First-principles data

| compound | symmetry | method | remark | result |
|---|---|---|---|---|
| tetragonal ScRh4PtP | P4/mmm | r²SCAN | - | volume per atom 15 A^3/atom |
| KSO2Cl | P21 | r²SCAN | - | net magnetic moment μ 0.0 μB/atom |
| trigonal Y3Al7C7 | P-3 | r²SCAN | - | formation enthalpy -0.4 eV atom⁻¹ |
| rhombohedral Pd4Ga3Si | R3 | anisotropic Eliashberg theory in PBEsol | - | anisotropic Eliashberg Tc 0.0 K |
| La3SnB | Pm-3m | r2SCAN+rVV10 | - | calculated bandgap 0.0 eV |
| monoclinic Sr2MgCd2 | C2/m | r²SCAN | - | volume per atom 34 A^3/atom |
| Pd3TlPbS2 | R-3m | r²SCAN | - | calculated bandgap 0.0 eV |
| rhombohedral lead indium tantalate | R3 | a calculation of effective masses (r2SCAN on HSE06's structure, without spin-orbit coupling) | - | mh* along the lightest direction 1.42 m₀; mh* along the heaviest direction 1.99 m₀; splitting between the top two valence bands at the VBM 0.68 eV; closest approach in energy of the next band to the lowest conduction band in the vicinity of the CBM 1.06 eV; minimum splitting between the top two valence bands near the VBM 0.24 eV |
| tetragonal LaZn2Si2 | I4/mmm | GGA-PBEsol | - | formation enthalpy -0.5 eV atom⁻¹ |
| tetragonal Li2TlAlS4 | I-4 | HSE | - | net magnetic moment μ 0.0 μB/atom |
| LaO(OH) | Pmn21 | optB86b-vdW | - | net magnetic moment μ 0.0 μB/atom |
| tetragonal V2RhAl2 | I4/mmm | r2SCAN, from the Fermi surface | - | average plasma frequency ωp 3.95 eV |
| orthorhombic Ca4Ga3Si5 | Fmm2 | r2SCAN, for the best-conducting or the mean polarisation | above a zero of ε1 at 1.75 eV that is too damped to count | energy of the lowest-lying plasmon mode for the most conducting or the mean polarization 13.99 eV |
| YbHF | P-62m | r²SCAN | - | density 8.52 g/cm³; energy above the convex hull of competing phases 55 meV/atom; cohesive energy 4.06 eV atom⁻¹; electronic density of states at the Fermi level N(EF) 0.25 per eV per atom |
| tetragonal LaSbS | I4/mmm | r²SCAN | - | formation enthalpy -1.8 eV atom⁻¹ |
| hexagonal silver thiocyanate | P63mc | HSE06, on the structure from r2SCAN, of the electrons alone, at long wavelengths | - | birefringence Δn calculated with HSE06 0.254; refractive index from the HSE06 hybrid functional 1.776 |